alpha-Al2O3, hafnium dopant on an aluminum site complexed with an oxygen self-interstitial, charge 0, spin 1/2, about C1 symmetry, nucleus: Al with 6 O at 1.83 to 2.03 Å, 1.91 Å from the atom with the most spin; DD-PBE0 on HSE06 geometries (remark: this charge is never the stable one); ²⁷Al C_Q: 4.87 MHz; integrated spin magnetization in the atom's Voronoi volume: -0.004 electrons
AlN, lithium dopant on an aluminum site complexed with an oxygen dopant on a nitrogen site, charge +1, spin 1, about Cs symmetry, nucleus: Al with 4 N at 1.87 to 1.89 Å, 1.89 Å from the atom with the most spin, mean of 2 alike, the higher in isotropic coupling's size of 2 such; PBEsol on HSE06 geometries; ²⁷Al C_Q: 2.83 MHz; integrated spin magnetization in the atom's Voronoi volume: -0.001 electrons